Simulation summary

LDA predicts that ScIrRuB$_{2}$ [I$\bar{4}$m2] (remark: doubtful: it includes the strain energy of another functional's geometry) has an E$_{f}$ of -0.59 eV/atom.
PET-OMat-S (machine-learned potential) gives Sr$_{4}$Te$_{3}$S [Pm$\bar{3}$m] (uniaxial [001] strain of +1%) a ΔE vs. the undeformed cell of 0.800 meV per atom and a longitudinal stress in uniaxial tension (+) or compression (−) of 0.708 GPa.
PBEsol gives MgHg3STe3 [R3m] a cell volume per atom of 32.0 Å³/atom.
SevenNet-0 (machine-learned potential) gives Hf$_{2}$TiWNi$_{2}$Si$_{6}$ [Cm] a cell volume per atom of 15.2 Å³/atom.
r²SCAN+D3(BJ) gives alpha-As$_{2}$Te$_{3}$ [C2/m] (shear strain of +1.5% between the [001] and [010] directions) (remark: doubtful) a hole effective mass m$_{h}$* harmonically averaged over directions of 0.152 m_0. Experiment gives unstrained As2Te3 (C2/m) a hole mass of 0.5 m_e.
SCAN+rVV10 gives YScCO [R$\bar{3}$m] a cell volume per atom of 15.4 Å³/atom.
rVV10 predicts that C$_{16}$H$_{4}$Cl$_{4}$N$_{4}$ [P$\bar{1}$] (at 1.5 GPa) (remark: doubtful) has a hole effective mass m$_{h}$* harmonically averaged over directions of 1.435 m_0.
HSE06 gives MgPb4S3Se2 [I4/mmm] a cell volume per atom of 26.6 Å³/atom.